* VTiC [I-42d, tetragonal], Cl at an interstitial site (Cl_{i}): DFT-r2SCAN binding energy E_b of one inserted Cl atom -1.38 eV, relaxation volume Ω_rel of an interstitial chlorine atom 9.9 Å3, change in total magnetization of the cell upon insertion of one Cl atom 0.00 μB
* AuHf2N [P63/mmc, hexagonal], Cl at an interstitial site (Cl_{i}): DFT-r2SCAN (remark: with the framework broken) binding energy E_b of one inserted Cl atom -0.77 eV